{"formula": "Hf3MoRu2", "sg": "P4/mmm, tetragonal", "case": "(110) slab, film thickness 4.5 Å", "xc": "r²SCAN+SOC", "electronic density of states near the Fermi level (within about 0.2 eV) [states/eV per atom]": 0.791}
{"formula": "VIrAl2", "sg": "Fm-3m, cubic", "xc": "MACE-MPA-0 (machine-learned potential)", "Hill-averaged shear modulus GH [GPa]": 77.03, "Hill-averaged Young's modulus [GPa]": 200.0, "stiffness matrix element C11 [GPa]": 225.9, "stiffness matrix element C12 [GPa]": 134.7, "stiffness matrix element C44 [GPa]": 109.4, "Voigt-Reuss-Hill Poisson ratio ν_VRH": 0.298}
{"formula": "UPt3", "sg": "P63/mmc", "case": "(0001) surface, 5.0 Å film", "xc": "SevenNet-0 (machine-learned potential)", "surface energy per unit area [J m⁻²]": 0.76}
{"formula": "Na2MnSnBr6", "sg": "R3, rhombohedral", "case": "neutral Na antisite on the Sn site, 40-atom host supercell", "xc": "DFT-r2SCAN", "total spin moment per cell [μ_B]": 19, "maximum local spin moment [μ_B]": 4.543}
{"formula": "ThCr2Si2-type TbFe2Ge2", "case": "(100) slab, film thickness 4.0 Å", "xc": "DFT-PBEsol", "magnetic moment [Bohr magnetons per atom]": 1.73}
{"formula": "Mg6InGa5", "sg": "C2/m, monoclinic", "xc": "DFT-PBEsol", "bulk modulus B0 [GPa]": 50}
{"formula": "BaGe2", "sg": "Pnma", "case": "Si substituting for Ge (site 1 of 3), 1 in 32", "xc": "DFT-HSE06", "remark": "doubtful: it includes the strain energy of another functional's geometry", "substitutional energy [eV]": 0.30}
{"formula": "HfZr2NbN4", "sg": "R-3m, rhombohedral", "case": "(11-20) slab, film thickness 6.4 Å", "xc": "TM", "workfunction [eV]": 3.19}